DFT results

formula & space group & functional & remark & ΔE$_{f}$ [eV atom⁻¹] \\
\hline
Ti7GaN2 & Fm-3m & r²SCAN & - & -0.96 \\
O$_{2}$Sc$_{6}$Se$_{3}$Te & #12 & TM & doubtful: it includes the strain energy of another functional's geometry & -1.80 \\
W2GeSi3 & P4/mmm & SCAN & - & -0.17 \\
BaCaMg & #107 & r²SCAN+D3(BJ)-ATM & - & -0.02 \\
IrLaSr$_{2}$Y & #123 & PET-MAD-S 1.6 (machine-learned potential) & - & -0.03 \\
Cd$_{5}$Se$_{2}$Te$_{4}$Zn & #156 & HSE & - & -0.64 \\
Al$_{2}$Ni & #189 & HSE & - & -0.47 \\
CdMg$_{2}$O$_{5}$Zn$_{2}$ & #44 & GGA-PBEsol & - & -1.83 \\
C$_{6}$Ta$_{4}$TiV & #164 & MS-PBEl & - & -0.61 \\
Ni4GeSi & P4/mmm & r²SCAN & - & -0.26 \\
Pb$_{2}$SSe$_{3}$ & #6 & GGA-PBEsol & - & -0.25 \\
YTi2InC & P4/mmm & r²SCAN & - & -0.55 \\
Cu$_{3}$Mg$_{5}$ & #65 & HSE & - & -0.03 \\
CoGa$_{2}$Ni & #123 & OFR2 & - & -0.32 \\
Si$_{3}$Y$_{4}$Zn & #123 & rev-vdW-DF2 & doubtful: it includes the strain energy of another functional's geometry & -0.50 \\
Fe$_{3}$Mn$_{5}$ & #155 & r²SCAN & doubtful: the cells may be in different spin or electronic states, so their differences needn't come from the stated change & 0.09 \\
IrPt$_{3}$Si$_{2}$ & #8 & HSE & doubtful: it includes the strain energy of another functional's geometry & -0.88 \\
HfZr3P2 & I4mm & AM05 & - & -1.07 \\
C$_{3}$MoNbTa$_{4}$ & #156 & MACE-MPA-0 (machine-learned potential) & - & -0.53 \\
Nb$_{2}$Pd$_{3}$Ta & #123 & MACE-MPA-0 (machine-learned potential) & - & -0.32 \\
Mg3CdS4 & R-3m & GGA-PBEsol & - & -1.25 \\
CuRh$_{2}$Ta & #47 & LDA & doubtful: it includes the strain energy of another functional's geometry & -0.40 \\
AlAuSe$_{2}$ & #49 & r²SCAN+rVV10+SOC & - & -0.61 \\
Co$_{3}$FePt$_{2}$ & #10 & r²SCAN & - & -0.13 \\